H diffusion along the coincidence interface of Mo(110) with Si-terminated 3C-SiC(111), matched at 6:5 surface cells, rotated by 19.5°, SiC strained by 2.3% and 0.2% by r2SCAN meta-GGA (remark: this method missed its lab check; an idealized interface) → segregation energy from the Mo lattice interior, most stable bulk site as reference (negative = stable segregation) -0.75 eV
N diffusion along the Σ13 (510)[001] symmetric tilt grain boundary in bcc Mo by RPBE (remark: the same calculation in r2SCAN missed its lab check) → segregation energy from the Mo lattice interior, most stable bulk site as reference (negative = stable segregation) -1.79 eV